{"compound": "Pd₃B(001) (Pnma) on top of CaS(100) (Fm3̄m)", "method": "r2SCAN+rVV10", "remark": "this method failed a lab check: work of separation", "ideal work of separation (W_sep) [J/m^2]": 1.17}
{"compound": "MgCl₂(0001) (P3̄m1) on top of Sc₂O₂S(0001) (P6₃/mmc), lattice match 2", "method": "r2SCAN+rVV10", "ideal work of separation (W_sep) [J/m^2]": 0.225, "shortest film–substrate distance [Å]": 3.16, "interface dipole [eV]": -0.0549}